Computed values

At the r2SCAN level, As2 Ni1 Sr1 (Cmcm) shows a nearest neighbours (Ni–As) of 2.37 Å and a nearest neighbours (Sr–As) of 3.23 Å.

At the r2SCAN level, La4Y5 (I4/mmm) shows a nearest neighbours (La–La) of 3.67 Å and a nearest neighbours (La–Y) of 3.67 Å.

At the r2SCAN level, Au6 Cu1 Sb1 (P4/mmm) shows a nearest neighbours (Au–Au) of 2.83 Å, a nearest neighbours (Cu–Au) of 2.83 Å and a nearest neighbours (Au–Sb) of 2.87 Å.

According to r2SCAN, C1 K1 O7 P1 Ti1 (P2$_1$) has a nearest neighbours (C–O) of 1.23 Å, a nearest neighbours (P–O) of 1.52 Å, a nearest neighbours (Ti–O) of 1.90 Å and a nearest neighbours (K–O) of 2.84 Å.

At the r²SCAN+rVV10 level, H2 Se2 Ti1 (C2/m) shows a nearest neighbours (H–H) of 0.75 Å and a nearest neighbours (Ti–Se) of 2.55 Å.

According to r2SCAN, Ca6Si2NH (P21/c) has a nearest neighbours (Ca–N) of 2.34 Å, a nearest neighbours (Ca–H) of 2.52 Å and a nearest neighbours (Ca–Si) of 3.04 Å.

At the r2SCAN level, Ge1 Ta1 Ti2 (P4/mmm) shows a nearest neighbours (Ti–Ge) of 2.75 Å and a nearest neighbours (Ti–Ta) of 2.81 Å.

At the r2SCAN level, Mg5InSn4 (P4/mmm) shows a nearest neighbours (Mg–In) of 3.13 Å and a nearest neighbours (Mg–Sn) of 3.13 Å.

At the r²SCAN+rVV10 level, Cm$_2$Se$_2$S (Cmcm) shows a nearest neighbours (Cm–S) of 2.73 Å and a nearest neighbours (Cm–Se) of 2.90 Å.

At the r2SCAN level, Am1 Li3 O4 (I4/mmm) shows a nearest neighbours (Am–O) of 1.98 Å and a nearest neighbours (Li–O) of 2.09 Å.

According to r2SCAN, MoFe14Ge (Cmmm) has a nearest neighbours (Fe–Fe) of 2.45 Å, a nearest neighbours (Fe–Ge) of 2.50 Å and a nearest neighbours (Mo–Fe) of 2.50 Å.

At the r2SCAN level, Cr6 Ge6 Sr1 (Amm2) shows a nearest neighbours (Ge–Ge) of 2.49 Å, a nearest neighbours (Cr–Ge) of 2.58 Å and a nearest neighbours (Sr–Ge) of 2.93 Å.

At the r2SCAN level, Ba1 Ni5 Sb2 (Immm) shows a nearest neighbours (Ni–Ni) of 2.34 Å, a nearest neighbours (Ni–Sb) of 2.45 Å and a nearest neighbours (Ba–Ni) of 3.23 Å.

At the r2SCAN level, K2 Nb1 O12 Os3 (C2) shows a nearest neighbours (Os–O) of 1.84 Å, a nearest neighbours (Nb–O) of 1.87 Å and a nearest neighbours (K–O) of 2.78 Å.

According to r2SCAN, Cs2 F6 Nd1 Rb1 (P2$_1$/c) has a nearest neighbours (Nd–F) of 2.28 Å, a nearest neighbours (Rb–F) of 2.75 Å and a nearest neighbours (Cs–F) of 2.98 Å.

At the r²SCAN+rVV10 level, Hf1 Hg1 Se2 (R3m) shows a nearest neighbours (Hf–Se) of 2.66 Å and a nearest neighbours (Hg–Se) of 3.60 Å.

At the r2SCAN level, Al2 Ti1 V2 (P4/mbm) shows a nearest neighbours (Al–Al) of 2.50 Å, a nearest neighbours (V–Al) of 2.53 Å and a nearest neighbours (Ti–Al) of 2.72 Å.

According to r²SCAN+rVV10, La1 S4 Sr2 Tl1 (P2/m) has a nearest neighbours (La–S) of 2.89 Å, a nearest neighbours (Sr–S) of 2.93 Å and a nearest neighbours (Tl–S) of 3.08 Å.

At the r2SCAN level, Ba2 Ga6 Pd1 Rh1 (R-3m) shows a nearest neighbours (Rh–Ga) of 2.44 Å, a nearest neighbours (Pd–Ga) of 2.57 Å and a nearest neighbours (Ba–Ga) of 3.52 Å.

According to r²SCAN+U+rVV10, Rb2MoI2Br4 (C2/m) has a nearest neighbours (Mo–Br) of 2.54 Å, a nearest neighbours (Mo–I) of 2.81 Å and a nearest neighbours (Rb–I) of 3.68 Å.

According to r2SCAN, Cu4 Mg1 Pt1 (F-43m) has a nearest neighbours (Cu–Cu) of 2.40 Å, a nearest neighbours (Mg–Cu) of 2.82 Å and a nearest neighbours (Pt–Cu) of 2.82 Å.

At the r2SCAN level, Au6 Si1 Sn1 Sr2 (Pmmn) shows a nearest neighbours (Au–Si) of 2.35 Å, a nearest neighbours (Au–Sn) of 2.64 Å and a nearest neighbours (Sr–Si) of 3.35 Å.

At the r2SCAN level, C1 Ti3 V3 (Fd-3m) shows a nearest neighbours (Ti–C) of 2.16 Å and a nearest neighbours (V–V) of 2.49 Å.

At the r2SCAN level, PtCu2Al6 (Immm) shows a nearest neighbours (Cu–Al) of 2.49 Å and a nearest neighbours (Pt–Al) of 2.53 Å.